{"compound": "gaseous IrH(CH3)Cl3", "method": "r2SCAN-D4//ωB97X-D3(BJ)", "remark": "a species has a lower, rearranged form; strong spin-orbit coupling is left out", "singlet–triplet splitting E(T) − E(S) [kJ/mol]": -0.3}
{"compound": "diamond cubic Si", "system": "(Au_Si + Feᵢ) complex, charge 0, spin 3/2, about Cs symmetry, nucleus: Si with 4 Si at 2.35 to 2.41 Å and 1 Fe at 2.64 Å, 2.64 Å from the atom with the most spin", "method": "r2SCAN on HSE06 geometries", "spin-up minus spin-down electron count in the atom's Voronoi cell [electrons]": 0.011}
{"compound": "monolayer Al₂SeTe₂ in the α-In₂Se₃ structure with atomic sequence Te–Al–Se–Al–Te from bottom to top", "system": "uniform polarization reversal at fixed lattice, starting with the fourfold metal below and sixfold above, s is the path length over all atoms", "method": "r2SCAN+rVV10", "remark": "not checked against measurements", "vacuum-to-vacuum electrostatic potential step (top minus bottom, s = 0.31 Å) [V]": -1.50, "vacuum-to-vacuum electrostatic potential step (top minus bottom, s = 0.6 Å) [V]": -1.38, "vacuum-to-vacuum electrostatic potential step (top minus bottom, s = 0.88 Å) [V]": -1.20, "vacuum-to-vacuum electrostatic potential step (top minus bottom, s = 1.17 Å) [V]": -0.95, "vacuum-to-vacuum electrostatic potential step (top minus bottom, s = 1.46 Å) [V]": -0.68, "vacuum-to-vacuum electrostatic potential step (top minus bottom, s = 1.75 Å) [V]": -0.43}
{"compound": "MnCl₂ (bulk)", "space_group": "R-3m", "system": "etch reaction MnCl2(s) + CF3COOH(g) → MnCl(CF3COO)(g) + HCl(g)", "method": "HSE06-D3(BJ)//r2SCAN+rVV10", "remark": "only r2SCAN+rVV10 has a lab check's verdict", "net reaction energy per atom removed [eV]": 2.64}
{"compound": "CH₃OH* → CH₃* + OH* on C₆H₆-precovered Mo(321) (1.2 C₆H₆/nm²)", "system": "1.67 nm² cell", "method": "r2SCAN+rVV10//rev-vdW-DF2", "remark": "the same calculation in rev-vdW-DF2 missed its lab check on clean surfaces' barriers; any barrier to entering the layer is left out", "ETS relative to the gas-phase reactant [eV]": -0.34}
{"compound": "aqueous [WO2(C6H4NO2)(OH)2]⁻", "system": "distorted octahedral, singlet, ligand bound by 1 carboxyl O and 1 ring N; ligand, in any protonation state: picolinate", "method": "ωB97M-V/SMD//B3LYP-D4 with no outer waters", "highest occupied orbital eigenvalue εH [eV]": -10.026, "LUMO level (possibly a diffuse orbital) [eV]": 0.092, "implicit solvation energy [kJ/mol]": -317.0, "dipole moment about the center of mass [D]": 17.35}
{"compound": "wurtzite GaN", "space_group": "P63mc", "system": "Fe on Ga's site next to Mg on Ga's site, charge 0, spin 2, about Cs symmetry, nucleus: Ga with 4 N at 1.94 to 1.96 Å, 3.21 Å from the atom with the most spin, mean of 2 alike", "method": "PBEsol on HSE06 geometries", "nuclear quadrupole coupling constant (NQCC) of gallium-69 [MHz]": 8.08, "spin-up minus spin-down electron count in the atom's Voronoi cell [electrons]": 0.016}
{"compound": "Zn₂SnO₄ (P₄₁₂₂) doped with W on 3.12% of the Zn sites (7.7×10²⁰ cm⁻³)", "system": "periodic array of neutral dopants, site beside 6 O, at the undoped r2SCAN lattice, site symmetry 2, no spin-orbit coupling", "method": "LAK on r2SCAN geometries", "remark": "not checked against measurements", "mean energy of the minority-spin W d level in the conduction band relative to the VBM [eV]": 5.70, "E_min − E_VBM of the minority-spin W d level in the conduction band [eV]": 5.28, "top of the minority-spin W d level in the conduction band above the valence band edge [eV]": 6.07, "occupancy f of the W-d level in the CB (minority spin) [%]": 0.0, "fraction of the minority-spin W d conduction-band state localized on W [%]": 38}